Within DFT-r2SCAN, tetragonal SrNb$_5$O$_8$ [P4/m, No. 83] is found to have an imaginary part of the interband dielectric function at 0.5 eV of 14, an imaginary part of the interband dielectric function at 0.75 eV of 5.0, an imaginary part of the interband dielectric function at 1 eV of 3.9, an imaginary part of the interband dielectric function at 1.25 eV of 4.3, an imaginary part of the interband dielectric function at 1.5 eV of 4.4 and an imaginary part of the interband dielectric function at 2 eV of 11.
rhombohedral Y$_3$HfRu$_4$ [R$\bar{3}$m, No. 166] was studied in DFT-r2SCAN, where its imaginary part of the interband dielectric function at 3 eV equals 9.6 and its imaginary part of the interband dielectric function at 5 eV equals 11.
inverse perovskite La$_3$InN was studied in r2SCAN+rVV10, where its imaginary part of the interband dielectric function at 3 eV equals 7.0 and its imaginary part of the interband dielectric function at 5 eV equals 9.2.
Ni4Cu [Immm] was studied in DFT-r2SCAN, where its imaginary part of the interband dielectric function at 0.5 eV equals 95, its imaginary part of the interband dielectric function at 0.75 eV equals 62, its imaginary part of the interband dielectric function at 1 eV equals 37, its imaginary part of the interband dielectric function at 1.25 eV equals 31, its imaginary part of the interband dielectric function at 1.5 eV equals 25 and its imaginary part of the interband dielectric function at 2 eV equals 19.